1. cobalt interstitial in amorphous Ta₃N₅, mean over cells' lowest sites: PBEsol on r²SCAN geometries (remark: not checked against measurements; a learned potential made the glass) transition level above valence band (+3/+1) 1.01 eV
2. SrTiO₃ in non-crystalline form, reaction Sr-O + HF → Sr-F + H-O of one molecule with one Sr-O bond, at one 2.66 Å bond picked as typical, with the attacked Sr bonded to 6 O, and the leaving O to 1 Ti and 3 Sr at angles of 96°, 98° and 107° to the bond, in the product: r²SCAN+rVV10 (remark: a learned potential made the glass; other bonds change too; the molecule falls apart with no barrier) Bader charge of the attacked Sr 1.63 e, Bader charge of the leaving O -1.31 e, Bader charge of the molecule's F -0.86 e, Bader charge of the transferred H 0.63 e